Simulation summary

compound; space group; system; method; remark; E_f [eV]
Pt2Sn3; P63/mmc; neutral B interstitial, 30-atom cell, Sn-rich; GGA-PBEsol; -; 2.3
TiWCS; P-6m2; neutral W vacancy, 32-atom cell, from the pure elements; vdW-DF2; doubtful: it includes the strain energy of another functional's geometry; -1.9
RuGeS; Pmn21; neutral Ge vacancy, vs. pure elements, 24 atoms/cell; GGA-PBE; -; 3.0
NbSe2; -; neutral Se antisite on the Nb site in a sheet, selenium-rich, 36 atoms/cell; PET-OMat-S (machine-learned potential); -; 0.9
FeNaF3; Cmcm; neutral H interstitial defect, vs. pure elements, 30 atoms/cell; GGA-PBE; -; 1.5
LiAg2Ga; Fm-3m; neutral Li-on-Ga antisite, 32-atom cell, from the pure elements; PET-MAD-S 1.6 (machine-learned potential); -; 0.1
CaCuO2; P4/mmm; neutral Cu-on-Ca antisite, 32-atom cell, from the pure elements; GGA-PBE; doubtful: it includes the strain energy of another functional's geometry; 6.5
InGa2AlSb4; R3m; neutral In interstitial, 32-atom cell, from the pure elements; PET-OMat-S (machine-learned potential); -; 1.3